gas-phase dissociative ionization e⁻ + GaCpMe2 → GaCpMe⁺ + CH3 + 2 e⁻ by B2GP-PLYP-D3(BJ)//ωB97X-D3(BJ) (remark: not checked against measurements) => thermochemical onset at 0 K 8.44 eV
an adlayer of cod on Pt(111), 1.69 nm² cell, cod: 1,5-cyclooctadiene by rev-vdW-DF2 => electron work function at a surface coverage of 0.6 nm⁻² 5.01 eV, mean Bader partial charge summed over each adsorbate, at 0.6 adsorbates per square nanometer 0.18 e, electron work function at a surface coverage of 1.2 nm⁻² 4.42 eV, mean Bader partial charge summed over each adsorbate, at 1.2 adsorbates per square nanometer 0.09 e, electron work function at a surface coverage of 1.8 nm⁻² 4.02 eV, mean Bader partial charge summed over each adsorbate, at 1.8 adsorbates per square nanometer 0.02 e
H-covered Si(001)-2×1 with rebonded SB steps, reaction H* + H* → H2(g) (recombinative desorption) at the two atoms of the upper terrace's last dimer (Si-H and Si-H), in-plane supercell area 4.73 nm² by HSE06-D3(BJ)//r²SCAN+rVV10 (remark: not checked against measurements; a bare dimer is flat rather than buckled in some state) => reaction energy ΔE_r to the isolated products 2.09 eV, reaction energy with products still adsorbed 2.04 eV, desorption energy of the gaseous product 0.06 eV
one Sn atom on free-standing monolayer 1H-WS2 with two neighbouring empty S columns, at the transition state for passing through by r²SCAN+rVV10 => out-of-plane distance from the center plane of the sheet 0.00 angstrom, Bader effective charge of Sn, positive for electron loss -0.06 e, μ_Sn (Hirshfeld) 0.00 μ_B, net spin magnetization 0 μ_B, nearest-neighbour Sn–W distance 2.49 angstrom, deformation energy, E_def, of the 2D sheet 5.00 eV
the gas-phase dissociation ZnMe(NMe2)⁺ → ZnMe⁺ + NMe2 by ωB97M-V//ωB97X-D3(BJ) (remark: not checked against measurements; a structure keeps a stray imaginary mode) => dissociation energy D_0 2.87 eV
single adsorbed niobium atom on a pseudomorphic niobium double layer supported on W(110) by transition-state theory on PBEsol with r²SCAN+rVV10's prefactor (remark: not checked against measurements; functionals disagree on its spin; the added element's arrangement is assumed; only a scale, as the barrier is under 3 kT) => adatom hop rate per path along the easy diffusion direction at 400 °C 1.1e+11 s⁻¹
gaseous SrI⁻, singlet, anion of: strontium monoiodide by ωB97X-D3(BJ) => zero-point energy 0.011 eV, ω_e 169 1/cm
wurtzite GaN with Nd on 25% of the cation sites, stress-free, one quasi-random Ga36Nd12N48 cell by r2SCAN (remark: the same calculation in HSE06 missed its lab check; 4f levels left out) => computed band-gap energy (counting any defect levels) 1.9 eV
Si(CH3)(N(C(CH3)(NCH3))(CH3)) adsorbed on Ru(0001) by optB88-vdW//rev-vdW-DF2 (remark: the same calculation in rev-vdW-DF2 missed its lab check) => E_f (vs. CH4(g), NH3(g), SiH4(g), H2(g)) 1.24 eV
Ce substituting for Hf at the 180° domain wall on (010) in ferroelectric orthorhombic (Pca2_1) HfO2, defect of charge 0 at (0, 0, 0) in paraelectric parent coordinates, one per 53 Å² of wall, tetragonal pattern unreversed, polar layers unshifted by r²SCAN on r²SCAN+rVV10 geometries (remark: not checked against measurements) => defect–domain-wall binding energy (positive = attractive) 0.246 eV, magnitude of ΔE between the domains on either side of the wall 0.000 eV
Sn adatom on freestanding 1T-PtSe2 (monolayer) with an isolated Pt vacancy by rev-vdW-DF2 on r²SCAN+rVV10 geometries (remark: not checked against measurements; may not be converged; the atom pulls one of the sheet's from its place; a trap on the path costs more to leave; from below, a trap on the path costs more to leave; assumes that the spin changes freely; leaving the opening costs more) => ΔE‡ for downward passage through the sheet, relative to the landing site on the upper face 1.06 eV, penetration barrier from below, relative to the landing site 1.14 eV
clean Si(001)-2×1, with its top layer of Ge, reaction Ga (adatom) + Ge (top layer) → Ga (top layer) + Ge (adatom) (an adatom's exchange into the top layer), 2.36 nm² cell by transition-state theory on r²SCAN+rVV10 (remark: not checked against measurements) => log10 k (k in s⁻¹) at 400 °C 6.5, log10 k (k in s⁻¹) at 600 °C 7.9, log10 k (k in s⁻¹) at 800 °C 8.8, log10 k (k in s⁻¹) at 1000 °C 9.4
beta-Si3N4, substitutional silver impurity at the silicon site, in the q = -3 charge state by r2SCAN (remark: such values missed their lab check) => N 1s BE(defective) − BE(pristine), initial state only, 2-atom mean for the lower-valued of 2 kinds of site at 2.1 Å from the defect centre -3.27 eV, N 1s BE shift vs. defect-free bulk in the initial-state approximation (single atom 2.1 Å from the defect centre, higher-valued of 2 environments at this distance) -3.21 eV, initial-state chemical shift of the nitrogen 1s binding energy for one atom 2.2 Å from the centre of the defect, referenced to the perfect lattice -3.37 eV, initial-state chemical shift of the nitrogen 1s binding energy for one atom 3.1 Å from the centre of the defect, referenced to the perfect lattice -1.36 eV, initial-state chemical shift of the nitrogen 1s binding energy for one atom 3.2 Å from the centre of the defect, referenced to the perfect lattice -1.48 eV, initial-state chemical shift of the nitrogen 1s binding energy for one atom 3.4 Å from the centre of the defect, referenced to the perfect lattice -1.37 eV
clean Ge(001)-2×1 with +1.5% in-plane biaxial strain, reaction Si2H6(g) → SiH3* + SiH3* (dissociative adsorption; the two halves go to facing atoms of two dimer rows) at whichever two nearby dimer atoms give the lowest path (bare Ge and bare Ge), in-plane supercell area 2.64 nm² by r²SCAN+rVV10 => zero-point energy correction to the activation energy from the adsorbed state -0.05 eV, ΔZPE of the transition state relative to the separated reactants -0.03 eV, zero-point vibrational contribution to ΔE_ads in the pre-reaction state 0.03 eV
Be (space group P6_3/mmc), I3 (T2) fault on the (0001) plane by PBEsol on r²SCAN geometries (remark: not checked against measurements) => fault energy per unit area 455 mJ/m²
AlI2 + CuCl → AlClI2 + Cu reaction with all species adsorbed on Al-terminated θ-CuAl2(001) by harmonic transition-state theory on rev-vdW-DF2 (remark: this method missed its lab check on barriers; the surface itself rearranges) => log10 of the reverse rate constant in s⁻¹ at 300 °C, per site at unit coverages 10.9